Simulation summary

We ran r²SCAN on Cr substituting for Zn in wurtzite ZnO in P63mc (1 in 24) and found that its lattice constant a is 3.248 Å, its lattice constant c is 5.196 Å and its change in volume per atom is 0.491 %.